DFT results

| Formula | System | Theory | Remark | ¹⁷O C_Q [MHz] |
|---|---|---|---|---|
| reduced-density amorphous InGaZnO4 (ρ = 5.24 g cm⁻³) | O atom (bonded to 1 In, 1 Ga and 1 Zn at 1.83 to 2.04 Å), pristine structure from quench run 8 | LAK on r2SCAN geometries | such values missed their lab check; a learned potential made the glass | 5.53 |